formula & system & theory & remark & workfunction [eV] \\
\hline
Pt2STe & sheet, -1% uniaxial strain along a shortest lattice vector & LDA & doubtful & 4.80 \\
TaIrTe$_4$ (tantalum iridium telluride) & free-standing 2D crystal & LDA & - & 4.65 \\